Zr₂Ti₂Se₇S [Cm, #8] by r2SCAN+rVV10 -> average volume per atom 23.5 Å³/atom
ScTi [P3̄m1, #164], 4 + 4 superlattice by PBEsol+SOC -> magnetic moment per atom 0.14 μB/atom